Q: What does HSE06 give for a (010) slab of ZrIn₂Te₃ (C2/m, No. 12) (6.4 Å film)?
A: The calculated direct band gap is 0.800 eV.

Q: What does PBEsol give for Pd substituting for Au in MgAuCu2 (I4/mmm) (11.1% Pd)?
A: The average DOS within approximately ±0.4 eV of the Fermi level is 0.297 states/eV per atom.

Task: estimate the PBEsol result for AlYLa₂O₆ (P2₁/c, No. 14).
Answer: harmonic mean of the directional hole effective masses 1.477 m0 and energy relative to the composition-weighted average of LaYO₃ and LaAlO₃ in their Pnma forms 60.23 meV per atom

Task: estimate the PBEsol result for ZnLaSi (I4₁md, No. 109).
Answer: elastic constant C33 177.3 GPa, elastic constant C44 62.01 GPa, Hill-averaged Poisson ratio 0.212, longitudinal acoustic velocity (polycrystalline average) 5.206 km s⁻¹, shear sound speed (polycrystalline) 3.148 km s⁻¹ and Debye temperature from elastic constants 371.6 K

Q: What does HSE06 give for P substituting for Te (site 4 of 4) in a sheet of ZrTiSe2Te2 (1 in 12)?
A: The average DOS within approximately ±0.4 eV of the Fermi level is 0.102 states/eV per atom.

Task: estimate the N12-SX result for the neutral point defect Sᵢ in TiHf₃S₄Se₄ (P3̄m1, No. 164) (36-atom cell).
Answer: calculated widest DOS gap near the Fermi level EF 0.527 eV and calculated HOMO-LUMO gap 0.527 eV

Q: What does HSE06 give for Ti₆ZrN₇ (I4/mmm, No. 139)?
A: The average DOS within approximately ±0.4 eV of the Fermi level is 0.327 states/eV per atom.

Q: What does HSE12s give for TiHf₂Te₉ (P1̄, No. 2)?
A: The calculated band-gap energy is 0.00 eV.